Q: What does PBEsol+D3(BJ) give for InAl5P6 (indium aluminum phosphide) (space group R3)?
A: The directionally averaged hole effective mass (harmonic mean) is 0.406 m_e.

Q: What does MS2 give for intermetallic TiAuGa (space group F-43m)?
A: The directionally averaged hole effective mass (harmonic mean) is 1.239 m_e.

Task: estimate the TM result for Ca3AsIBr2 (space group P4/mmm).
Answer: directionally averaged hole effective mass (harmonic mean) 0.369 m_e

Q: What does EV93 give for MgP2O6 (space group P-31m)?
A: The directionally averaged hole effective mass (harmonic mean) is 2.666 m_e.

Task: estimate the PBEsol+D3 result for AuSbS2 (space group Pm) (remark: doubtful).
Answer: directionally averaged hole effective mass (harmonic mean) 1.227 m_e

Task: estimate the PBEsol result for Pb5STe4 (space group R3m) (remark: doubtful: the gap is so narrow that the bands may be inverted).
Answer: directionally averaged hole effective mass (harmonic mean) 0.664 m_e

Task: estimate the PBEsol result for RbCd2BO3BrCl (space group R3).
Answer: directionally averaged hole effective mass (harmonic mean) 2.128 m_e, Hill shear modulus 8.16 GPa, VRH Young's modulus 21.93 GPa, highest phonon frequency at q = 0 for the cell used in the calculation 1229 cm^-1, ΔH_mix relative to RbCd2BO3Br2 (R32) and RbCd2BO3Cl2 (R32) -0.336 meV/atom and Poisson's ratio (Hill) 0.343

Task: estimate the r2SCAN+D4 result for BeCu2Br2Cl2 (space group Fmm2).
Answer: directionally averaged hole effective mass (harmonic mean) 1.604 m_e

Q: What does PBEsol give for HfZr2PtS8 (space group C2/m) (remark: doubtful: the gap is so narrow that the bands may be inverted)?
A: The directionally averaged hole effective mass (harmonic mean) is 0.528 m_e.

Q: What does WC give for NaTl2AlF6 (sodium thallium aluminum fluoride) (space group Fm-3m)?
A: The directionally averaged hole effective mass (harmonic mean) is 1.051 m_e.

Task: estimate the r2SCAN+D3(BJ) result for La2S2BrI (space group Pmm2) (remark: doubtful: it relaxed to a cell whose proportions differ from the given one's by over 8%).
Answer: directionally averaged hole effective mass (harmonic mean) 0.896 m_e

Q: What does PBEsol give for KRbAl2S4 (space group Pm) (remark: doubtful)?
A: The directionally averaged hole effective mass (harmonic mean) is 2.494 m_e.